First-principles data

- cubic cadmium(II) telluride, point defect Ru$_\text{Cd}$, net spin 3 μB at charge +1 and 4 μB at charge 0, in a metastable form at charge +1: hybrid DFT (HSE06) (remark: a lower electronic state was found; such values missed their lab check) effective phonon frequency ħΩ for charge state +1 in the +1/0 configuration coordinate diagram 7 meV, structural relaxation energy of the q = 0 state from the atomic positions of the q = +1 state 0.30 eV, Huang–Rhys factor on the q = 0 potential energy surface, starting from the q = +1 structure 35, effective phonon frequency ħΩ for charge state 0 in the +1/0 configuration coordinate diagram 8 meV, emission bandwidth at 0 K for electron capture by a center of charge +1 0.13 eV
- second transition state in the aqueous oxidation of the Si-Si bond of Si(OH)3-Si(SiH3)(GeH3)2 (a cluster model of SiGe) by H2O2, 3 further explicit waters, etchant at 1 mol/L, multistep oxidation; at this point: Si-O forms, Si-Si breaks, O-O breaks and 2 H transfers: B3LYP-D4/C-PCM length of the Si–Si bond to the leaving group 2.458 Å, magnitude of the imaginary frequency ν‡ 423 1/cm
- amorphous indium gallium zinc oxide with an atomic ratio of In:Ga:Zn = 5:1:6, Zn atom (bonded to 4 O; 3.75 Å from the defect) at an O vacancy with one H 2.7 Å away (charge -1; as H on metal; the missing O was bonded to 1 In, 1 Ga and 1 Zn; the metals nearest to the vacant site are Ga at 1.6 Å, Zn at 1.7 Å, In at 2.3 Å, Zn at 3.2 Å and Zn at 3.7 Å): HSE06 on r²SCAN geometries (remark: such values missed their lab check; a learned potential made the glass; it may ionize in a larger cell; metals trap two of the electrons, and in HSE06 such forms are almost never as stable as charge +1) ⁶⁷Zn quadrupole coupling C_Q (eQV_zz/h) 15.8 MHz
- Nb_Ir substitutional defect in amorphous Ir$_{45}$Ta$_{55}$, mean over sites: PBEsol on r²SCAN geometries (remark: not checked against measurements; a learned potential made the glass; some hops differ from the host atom's; only 1 site gave a value; sites were chosen for an easy hop of the host's atom) defect-pair binding energy with a neighbouring V_Ir (positive: attractive, negative: repulsive) -0.11 eV
- bare Ru(0001), band of the C-H stretch of CH3 bonded to N (the 4th highest in wavenumber of 7 such; 5 modes per cell) at the reacting site after the step Ta(NMe2)5 → Ta(NMe2)4* + NMe2*, 1.0 nm² cell: rev-vdW-DF2 (remark: not checked against measurements; the product may have lower forms) I$_{IR}$ per cell (E ⊥ surface) 57 km/mol
- the gas-phase reaction Hf(MeCp)2(CH3)2 + cyclo[CH2SiH2CH2SiH2] → Hf(CH2SiH2CH2SiH2(cyclo[CHCHCHCHC(CH3)]))(MeCp)(CH3)2, second reactant: a molecular model of a carbosilane ring of two Si; surface modeled: a low-k organosilicate: PBE0-D3(BJ)//ωB97X-D3(BJ) (remark: not checked against measurements; another of the model's groups binds in the highest saddle, which may lie too low; part of the path wasn't followed, so the barrier may be higher) ΔH‡(298 K) relative to separated reactants on the singlet surface 196.4 kJ/mol
- breaking of the Ti-O bond of TiF$_{3}$-OSi(OH)$_{3}$ by water in aqueous solution (a model cluster for titanium silicate), 3 further explicit waters, in pure water, hydrolysis: ωB97M-V/SMD//B3LYP-D4 (remark: this method missed its lab check; rough, as its top isn't a saddle; the metal has fewer neighbors than in many solids, so may react far more easily than its film; the metal may hold too few waters; ωB97M-V's barriers on metals are below measured ones; forms with a further bridge, which can be much lower, were left out) gas-phase electronic component of the free-energy barrier at 25 °C 56.3 kJ/mol, continuum solvation term of the activation Gibbs energy ΔG‡ at 25 °C -2.8 kJ/mol, contribution of the zero-point energy change to the free energy of activation at 25 °C -9.8 kJ/mol, thermal enthalpy term in the activation free energy at 25 °C 2.3 kJ/mol, −TΔ‡S (25 °C) -6.3 kJ/mol
- hydrogen-terminated germanium (111) with one Ge-H bond per top-layer atom, etch step (*Ge)2GeH2 + H(g) → (*Ge)GeH3 + *Ge• (H• breaking the Ge-Ge back bond; once the site has reacted with 1 H2), 1.25 nm² cell: HSE06-D3(BJ)//r²SCAN+rVV10 (remark: includes the relief of any strain from the step before; its k-points omit Γ, so the gap may be too wide) calculated band gap of the thin slab with adsorbed products, including surface states 0.74 eV
- TS4 for the aqueous cleavage of the Si-N bond in the Si(NHSiH$_{3}$)F$_{2}$-NHSiH$_{3}$ cluster model of silicon nitride by H$_{2}$F$_{3}$⁻, 3 further explicit waters, etchant at 1 mol/L, associative path; at this point: 2 H transfers: B3LYP-D4/C-PCM Si-N bond distance (bond to the leaving group) 1.854 Å, magnitude of the imaginary frequency ν‡ 658 1/cm
- reactant complex of the gas-phase oxidative addition NbHCp2 + N2H4 → NbH(NH2)2Cp2, triplet: ωB97M-V//ωB97X-D3(BJ) (remark: not checked against measurements) enthalpy minus the summed enthalpies of the isolated reactants, all at 298 K -19.8 kJ/mol
- 3C-gallium monophosphide, point defect Os$_\text{Ga}$, net spin 0 μB at charge +1 and 1 μB at charge 0: DD-r²SCAN (remark: such values missed their lab check) vertical optical emission energy, conduction band to defect, charge +1 before capture 1.17 eV, vertical photoionization energy for electron emission from charge state 0 1.54 eV, E$_{em}$^vert (h⁺ capture, initial q = 0) 0.81 eV, E$_{abs}$ for hole photoemission to the valence band from q = +1 (vertical) 1.19 eV
- Al$_{2}$SiO$_{5}$ (amorphous), reaction Al-O + H2 → Al-H + H-O of one molecule with one Al-O bond, at one 1.74 Å bond picked as typical, with the attacked Al bonded to 4 O, and the leaving O to 3 Al at angles of 100° and 129° to the bond, with the molecule beside it, before it reacts: r²SCAN+rVV10 (remark: a learned potential made the glass) Al–O distance (attacked atom to leaving atom) 1.77 Å, r(Al_attacked–H_mol) for the molecule's attacking atom 2.19 Å, distance between the molecule's attacking and transferred hydrogen atoms 0.74 Å, O···H distance (leaving atom to transferred atom) 2.07 Å
- H-precovered 4H-SiC(0001) surface with bilayer steps, bare only where the reaction needs open sites, reaction CH3* + H* → CH2* + H2(g) (elimination from an adsorbed fragment; the group's H leaves with the other site's H) at two neighbouring atoms of a step's edge (C-CH3 and C-H), 2.62 nm² cell: rev-vdW-DF2//r²SCAN+rVV10 (remark: not checked against measurements; a lower path may exist; the saddle may be that of another motion) E$_{act}$ 3.86 eV, reverse activation energy from the adsorbed products 0.24 eV
- non-crystalline Si$_{3}$N$_{4}$ with NH$_{2}$ and NH, rearranged, then with added HCl at an areal density of 0.9 nm⁻², recoil ejection of Cl from the surface, kick along the outward normal to the Cl atom, which has 1 Cl-Si bond to the surface and lies 0.42 Å below the highest atom, 1.16 nm² cell at 0 K: r²SCAN molecular dynamics (remark: not checked against measurements; the fragment may still share charge with the slab where its flight was stopped; a learned potential made the glass) threshold energy for recoil ejection 5.87 eV, E$_{th}$(recoil)/E$_{removal}$(frozen atoms) 1.17
- the gas-phase protolysis Pt(MeCp)(CH3)2F + HF → Pt(MeCp)(CH3)F2 + CH4: ωB97X-D3(BJ) length of the new platinum–fluorine bond in the first reaction product 1.96 Å, first-product Mayer bond order for the newly created Pt–F bond 0.65, Hirshfeld stockholder charge on the first product's platinum atom 0.59 e, interatomic distance R(H-C) of the newly created bond in the second product 1.10 Å, second-product Mayer bond order for the newly created H–C bond 1.00
- gaseous W(CO)4(thf), name: tetracarbonyl(tetrahydrofuran)tungsten: binary-encounter-Bethe (BEB) theory on G0W0 levels//ωB97X-D3(BJ) (remark: not checked against measurements) σ$_{ion}$ (total, electron impact, 8 eV) 0.506 Å², σ$_{ion}$ (total, electron impact, 10 eV) 1.90 Å², σ$_{ion}$ (total, electron impact, 12 eV) 3.11 Å², σ$_{ion}$ (total, electron impact, 15 eV) 5.35 Å², σ$_{ion}$ (total, electron impact, 20 eV) 11.5 Å², σ$_{ion}$ (total, electron impact, 30 eV) 20.9 Å²
- amorphous indium gallium zinc oxide with an atomic ratio of In:Ga:Zn = 1:1:2, Ga atom (bonded to 4 O; 3.99 Å from the defect) at an O vacancy holding one H (charge +1; as H on metal; the missing O was bonded to 2 Ga and 1 Zn; nearest metals Ga at 1.7 Å, Zn at 2.1 Å, Ga at 2.4 Å, Zn at 3.5 Å and Zn at 3.6 Å): DFT (r2SCAN) (remark: not checked against measurements; a learned potential made the glass; without the cell's charged background, about 0.2 eV higher per unit of positive charge; with the core hole its sign may differ) initial-state Ga 1s core-level shift (CLS) from the mean Ga binding energy in the defect-free film 0.12 eV, ΔE$_{B}$(Ga 1s, initial state) with respect to the same site in the defect-free cell 0.02 eV
- MgO [Fm-3m], Pd on Mg's site, net spin 2 μB at charge 0 and 1 μB at charge -1: HISS (remark: such values missed their lab check) vertical optical emission energy, conduction band to defect, charge 0 before capture 1.44 eV, vertical photoionization energy for electron emission from charge state -1 4.36 eV, E$_{em}$^vert (h⁺ capture, initial q = -1) 3.45 eV, E$_{abs}$ for hole photoemission to the valence band from q = 0 (vertical) 6.37 eV
- amorphous In-Ga oxide (In:Ga = 2:1), O atom (bonded to 4 In at 2.12 to 2.38 Å), defect-free, quenched sample 3: r²SCAN with semicore states (remark: such values missed their lab check; a learned potential made the glass) C_Q (e²qQ/h) of ¹⁷O 2.02 MHz
- a-InGaZnO$_{4}$ at a low density of 4.75 g/cm³, O atom (neighbours Ga at 1.82 Å (which has 4 O), Ga at 1.85 Å (4 O), In at 2.15 Å (5 O); 3.75 Å from the defect) at an O vacancy (charge +2; the missing O was bonded to 1 In, 1 Ga and 2 Zn; nearest metals Zn at 1.9 Å, Ga at 2.2 Å, In at 2.6 Å, Zn at 2.7 Å and Zn at 3.0 Å): LAK on r²SCAN geometries (remark: such values missed their lab check; a learned potential made the glass; includes a lasting rearrangement of the glass; the sign means little, as η is near 1) C_Q (e²qQ/h) of ¹⁷O 4.26 MHz, EFG tensor asymmetry 0.93
- O dangling bond (backed by one Al and one H) with added H near the interface of amorphous Al2O3 on monolayer WSe2, 1.9 Å into the amorphous Al2O3 from interface 2: r²SCAN+rVV10 (remark: one site in one model; includes a wider rearrangement of the stack; a lower structure may be missing; not checked against measurements) E$_{b}$ (>0 bound, free H atom reference) with E$_{F}$ at the VBM of ML WSe$_{2}$ 3.59 eV, passivation energy relative to a free H atom (positive for binding), mid-gap Fermi level of monolayer WSe$_{2}$ 2.88 eV, energy to remove the bound H as a free atom, with E$_{F}$ at the CBM of monolayer WSe$_{2}$ 2.18 eV
- reaction AlCpI2* → AlCpI* + I* on Al-terminated Ni2Al3(10-11): harmonic transition-state theory on optB88-vdW//rev-vdW-DF2 (remark: the same calculation in rev-vdW-DF2 missed its lab check on barriers; an adsorbate's ring lies on the surface, and has nearly left its metal) log10 k$_{f}$(200 °C) in s⁻¹ 12.1, log10 k$_{f}$(300 °C) in s⁻¹ 12.2, log10 k$_{f}$(400 °C) in s⁻¹ 12.3
- HfN [Fm-3m], Be migration by the vacancy mechanism, on Hf's site, paired with a vacancy of Hf: PBEsol on r²SCAN geometries (remark: not checked against measurements) vacancy–solute binding energy, positive for attraction 0.27 eV
- clean Mo(110), gain peak (mostly the umbrella of CH3 bonded to Mo and Si) in the infrared difference spectrum (after less before, reacting groups only, field normal to the surface, 20 cm-1 line width) of the step SiMe3(NMe2) → SiMe3* + NMe2*, 1.1 nm² cell: r²SCAN+rVV10 (remark: such values missed their lab check in r2SCAN+rVV10; the product may have lower forms) band position (harmonic approximation) 1340 1/cm
- transition state of the gas-phase abstraction NbH3Cp2 + NH2 → NbH2Cp2 + NH3, doublet path: ωB97X-D3(BJ) magnitude of ν$_{imag}$ 112 1/cm, Hirshfeld partial charge summed over the first reactant's atoms 0.05 e, N$_{α}$ − N$_{β}$ on the first reactant fragment 0.14
- interstitial H in the HfO$_{2}$/Ge(001) interface region, 0.4 Å into the Ge from interface 2, the lower (001) face of Ge against HfO2, bonded to 1 O at charge +1, bonded to 1 O at charge -1: HISS (remark: one site in one model; shallow levels aren't counted; its depth differs with its charge) defect charge stable across the Ge bandgap 1 e
- monoclinic gallium sesquioxide, vanadium on the Ga site, in its lowest form at each charge: hybrid DFT (HSE06) (remark: not checked against measurements) relaxation volume (charge state +2, electron reservoir at the VBM) 2.2 Å^3, relaxation volume in charge state +2 with the Fermi level at the conduction band minimum 17.0 Å^3, gradient of formation energy against tensile biaxial strain, (001) plane, charge +2, p-type limit (E$_{F}$ at VBM) -47 meV/%, formation energy strain slope, uniaxial tension ∥ [100], q = +2, E$_{F}$ − E$_{VBM}$ = 0 -20 meV/%
- the gas-phase reaction Li(C5Me5) → Li + C5Me5: a collision-limit estimate on r²SCAN-D4//PBE0-D3(BJ) (remark: not checked against measurements) log10 of the upper-bound first-order rate constant (s⁻¹) in the high-pressure limit at 200 °C -13.8, log10 of the upper-bound first-order rate constant (s⁻¹) in the high-pressure limit at 300 °C -8.4, log10 of the upper-bound first-order rate constant (s⁻¹) in the high-pressure limit at 400 °C -4.7
- an adatom of Ta on free-standing monolayer 2H-MoS2: dielectric-dependent range-separated hybrid r²SCAN (remark: the same atoms are lower as another defect; such values missed their lab check) (1+/0) donor level above the valence band 1.42 eV, (1+/0) donor level below the conduction band 1.34 eV, absolute (+1/0) transition level (vacuum level = 0) -5.24 eV
- the gas-phase ion-pair formation e⁻ + NiMe2(cod) → NiMe2⁻ + cod⁺ + e⁻, cod: 1,5-cyclooctadiene: r²SCAN-D4//ωB97X-D3(BJ) (remark: not checked against measurements) thermochemical threshold at 0 K 8.96 eV
- SiO$_{2}$(101) (α-cristobalite, 4.9 single silanols/nm²), band of the torsion of OH bonded to Si (one mode per cell) at the reacting site before the step O-HfI3* + H2S → O-HfI2(SH)* + HI (earlier: HfI4 binds at O-H and loses I as HI), 1.6 nm² cell: DFT-PBEsol (remark: such values missed their lab check in r2SCAN+rVV10) band position (harmonic approximation) 477 1/cm
- pre-reaction complex of the gas-phase protolysis InF$_{3}$ + PH$_{3}$ → In(PH$_{2}$)F$_{2}$ + HF, singlet: ωB97X-D3(BJ) separation of the hydrogen and fluorine atoms between which the reaction forms a bond 3.91 Å, H-F Mayer bond order (bond formed by the reaction) 0.00